Simulation summary

PtRhRuTa [Pmmm, orthorhombic] was studied in r2SCAN meta-GGA, where its electronic density of states at the Fermi level N(E_F) equals 0.44 per eV per atom.